DFT results

Q: What does a model fitted to full electron-phonon transport (PBEsol, on bands fitted to HSE06's) give for SrZn2P2 (P-3m1) (carriers: both)?
A: The n-type PF_max (averaged over directions, model fitted to full electron-phonon matrix elements) is 20 μW/(cm K²).

Q: What does a model fitted to full electron-phonon transport (PBEsol, on bands fitted to HSE06's) give for wurtzite zinc oxide (P63mc) (carriers: electrons)?
A: The n-type PF_max (averaged over directions, model fitted to full electron-phonon matrix elements) is 5.3 μW/(cm K²).